Task: estimate the DFT-PBEsol result for zinc at the copper position (Zn<sub>Cu</sub>) (next to 3 In and 6 Y) in Cu1 In1 Y1 in #157 (sublattice concentration 1/9).
Answer: density of states within about 0.4 eV of the Fermi level 0.513 states/eV per atom

Task: estimate the DFT-HSE06 result for zirconium at the yttrium position (Zr<sub>Y</sub>) (next to 3 As and 3 Te) in As3 Se1 Te4 Y8 in #166 (sublattice concentration 1/16).
Answer: density of states within about 0.4 eV of the Fermi level 0.330 states/eV per atom

Task: estimate the DFT-PBEsol result for Al4 Ir1 Ni2 Rh1 in #123.
Answer: density of states within about 0.4 eV of the Fermi level 0.403 states/eV per atom

Q: What does r²SCAN+rVV10 give for Co1 Hf1 Si1 in #62?
A: The density of states within about 0.4 eV of the Fermi level is 0.636 states/eV per atom.

Q: What does v2-sregTM give for Si1 Ta2 in #140?
A: The density of states within about 0.4 eV of the Fermi level is 0.572 states/eV per atom.

Q: What does DFT-r2SCAN give for a neutral niobium-site vacancy (V<sub>Nb</sub>) in Nb2 Pt1 S4 Se2 in #12 (27-atom supercell)?
A: The density of states within about 0.4 eV of the Fermi level is 0.229 states/eV per atom.

Task: estimate the WC result for Pt3SeTe5 in P31m.
Answer: density of states within about 0.4 eV of the Fermi level 0.372 states/eV per atom

Task: estimate the rMS-RPBEl result for YHf5N6 in C2/m.
Answer: density of states within about 0.4 eV of the Fermi level 0.298 states/eV per atom

Task: estimate the DFT-PBEsol result for a neutral magnesium-site vacancy (V<sub>Mg</sub>) (next to 4 Mg, 8 Rh and 2 Si) in Mg2 Rh3 Si1 in #65 (36-atom supercell).
Answer: density of states within about 0.4 eV of the Fermi level 0.326 states/eV per atom

Q: What does vdW-DF3-opt2 give for Ti5RhSb2 in I4/mcm?
A: The density of states within about 0.4 eV of the Fermi level is 1.274 states/eV per atom.

Q: What does DFT-r2SCAN give for a neutral boron interstitial defect (B<sub>i</sub>) in Ir6 Sc5 Sn1 in #12 (24-atom supercell)?
A: The density of states within about 0.4 eV of the Fermi level is 0.318 states/eV per atom.

Q: What does DFT-PBEsol give for a neutral aluminum-site vacancy (V<sub>Al</sub>) in Al2 Cu1 Pt1 Ru2 in #65 (24-atom supercell)?
A: The density of states within about 0.4 eV of the Fermi level is 0.936 states/eV per atom.

Q: What does r²SCAN+SOC give for a neutral scandium-on-yttrium antisite defect (Sc<sub>Y</sub>) in Sc1 Se2 Y1 in #164 (36-atom supercell)?
A: The density of states within about 0.4 eV of the Fermi level is 0.616 states/eV per atom.

Task: estimate the HSEsol result for Pt2 Si1 in #157.
Answer: density of states within about 0.4 eV of the Fermi level 0.138 states/eV per atom

Q: What does DFT (LDA) give for niobium at the titanium position (Nb<sub>Ti</sub>) in N7 Ti2 Zr5 in #139 (Nb doping level: 25%)?
A: The density of states within about 0.4 eV of the Fermi level is 0.396 states/eV per atom.

Task: estimate the DFT-HSE06 result for cadmium at the calcium position (Cd<sub>Ca</sub>) (18-fold site) in Ca3 Pt4 Zn7 in #2 (sublattice concentration 1/6).
Answer: density of states within about 0.4 eV of the Fermi level 0.319 states/eV per atom